Formula	Symmetry	System	Method	Result
strontium hexafluorogermanate	Fm-3m	(110) surface, film thickness 8.9 Å	WC	conduction band minimum below the vacuum level 3.06 eV
HgCd2SeTe2	P3m1	-	r2SCAN0	calculated largest eigenvalue gap in the neighborhood of the Fermi level 1.374 eV; calculated gap between the highest occupied and lowest unoccupied levels 1.374 eV